Simulation summary

Crystal & Space group & Case & Functional & Remark & Ballistic-limit G/W (chemical potential shift Δμ = -0.2 eV) [G₀/nm] & Ballistic-limit G/W (chemical potential shift Δμ = -0.1 eV) [G₀/nm] & Ballistic-limit G/W (chemical potential shift Δμ = +0.1 eV) [G₀/nm] & Ballistic-limit G/W (chemical potential shift Δμ = +0.2 eV) [G₀/nm] \\
\hline
Pt & Fm$\bar{3}$m, no. 225 & freestanding 1.18 nm (100) film, at 300 K, for charge transport in the [001] direction in a slab of 6 atomic planes & PBEsol + non-self-consistent spin-orbit coupling & not checked against measurements & 21.9 & 21.2 & 18.1 & 17.4 \\